DFT results

Task: estimate the r²SCAN result for C on Si's site next to interstitial H in 4H-SiC (space group P63mc) (4H polytype, charge +1, Cs symmetry, local vibrational mode: the 3rd highest of 6) (remark: may lie within the host's longitudinal optical band).
Answer: vibration angle of the defect's C atom with respect to the c-axis 20 deg

Q: What does r²SCAN give for the (C$_{\mathrm{Si}}$–C$_{\mathrm{N}}$) defect complex in β-Si$_3$N$_4$ (charge +1, C1 symmetry, local vibrational mode: the 3rd highest of 4, in a phonon gap) (remark: the structure may be metastable in r2SCAN; less sure, as it changed much in a smaller cell; may lie within the host's longitudinal optical band)?
A: The tilt of the mode eigenvector away from the c axis at the defect C closest to N is 65 deg.

Task: estimate the r²SCAN result for the (C$_{\mathrm{Si}}$–Al$_{\mathrm{Si}}$) defect complex in alpha-quartz SiO$_2$ (space group P3$_2$21) (charge -1, C1 symmetry, local vibrational mode: the 3rd highest of 5, in a phonon gap).
Answer: vibration angle of the defect's C atom with respect to the c-axis 56 deg

Q: What does r²SCAN give for the (Si$_{\mathrm{Ga}}$–Li$_{\mathrm{Ga}}$) defect complex in gallium nitride GaN (charge -1, Cs symmetry, local vibrational mode: the 4th highest of 5 found about its light atoms, in a phonon gap) (remark: further local modes may be missing)?
A: The vibration angle of the defect's Si atom with respect to the c-axis is 68 deg.